Simulation summary

CHGNet 0.3.0 (machine-learned potential) predicts that Mn2Ru5RhGa4 in Cm (+3% biaxial strain in the (010) plane) (remark: not the ground state) has a strain-induced change in total energy of 10.18 meV/atom and an average in-plane stress (σ$_{xx}$ + σ$_{yy}$)/2 (tensile > 0) of 3.951 GPa.

PET-OMAD-S (machine-learned potential) predicts that La$_{2}$Pt$_{8}$P in Amm2 (+1.6% strain applied along the [100] axis) has a strain-induced change in total energy of 2.459 meV/atom and a longitudinal stress in uniaxial tension (+) or compression (−) of 2.733 GPa.